formula & symmetry & method & remark & isotropic aggregate V_S [km s⁻¹] & Debye temperature from elastic wave velocities [K] \\
\hline
LuInSc2Tl4Se8 & C2/m & PET-OMat-S (machine-learned potential) & - & 1.769 & 194.2 \\
FeCo2Ni5 & Cmmm & MEAM (force field) & - & 3.188 & 475.1 \\
Zn5In2Te4Se4 & C2 & PET-OMAD-S+D3(BJ) (machine-learned potential) & - & 1.913 & 214.5 \\
Rb2Cs2Au8As3P & C222 & PET-OMAD-S (machine-learned potential) & doubtful: it relaxed to a cell whose proportions differ from the given one's by over 8% & 0.793 & 84.82 \\
ordered Hf0.5Zr2.5In4 & Cmmm & PET-MAD-S 1.6 (machine-learned potential) & - & 2.431 & 280.7 \\
K4AsP3H4 & P1 & PET-MAD-S 1.6 (machine-learned potential) & - & 1.686 & 189.3 \\
Hf3Co2Cu2Au & Ama2 & PET-OMat-S (machine-learned potential) & - & 2.026 & 268.7 \\
Ti3NbCo4Si4 & Pm & MACE-MPA-0 (machine-learned potential) & - & 3.125 & 427.6 \\
FeCo2Pt5Ni2 & P4/mmm & PBEsol & - & 2.670 & 377.6 \\
GaAl3As2Sb2 & Cm & r2SCAN & - & 2.967 & 331.1 \\
Zr6AlGaP & P-6 & PET-OMat-S (machine-learned potential) & - & 2.989 & 364.5 \\
Ba3Sr2CaO6 & P-62m & SevenNet-0 (machine-learned potential) & - & 2.408 & 300.4 \\
MnCoFe2Pt4Pd2Ni2 & Pm & MACE-MPA-0 (machine-learned potential) & - & 2.350 & 325.8 \\
Ba3Ag3AuIn2 & Cm & PET-MAD-S 1.6 (machine-learned potential) & - & 1.437 & 154.2 \\
Ag2HgGeTeS3 & P1 & PET-OMAD-S (machine-learned potential) & - & 1.461 & 167.9 \\
Gd3Pd3Cd2Sn & Amm2 & PET-OMat-S (machine-learned potential) & - & 1.631 & 193.2 \\